First-principles data

HISS run on Si dangling bond (backed by three Si) near the interface of HfO2/SiO2 on Si(001) (model 2), 0.6 Å from the bottom SiO2/Si(001) interface (interface 4), on the Si side (remark: one site in one model; the same calculation in HSE06 failed its lab check) finished: effective correlation energy U (charge 0) = 1.19 eV
HSE06 on r²SCAN geometries run on InGaZnO4 quenched into the amorphous state at 270 K ps⁻¹, In atom (bonded to 5 O and 1 H; to 5 O without the defect; 1.77 Å from the defect) at interstitial H (charge -1; as H on metal; nearest metals Zn at 1.6 Å, In at 1.8 Å, Ga at 2.5 Å, Zn at 3.0 Å and In at 3.2 Å) (remark: such values missed their lab check, which had only other elements; a learned potential made the glass; usually not the lowest form at this charge) finished: quadrupole coupling C_Q of ¹¹⁵In = -260 MHz